Computed values

Formula; Space group; Method; Atomic volume [A^3/atom]
orthorhombic BrNNb; Pmn21; DFT (LDA); 19.9
hexagonal Mg4SrZr; P-6m2; SevenNet-l3i5 (machine-learned potential); 26.9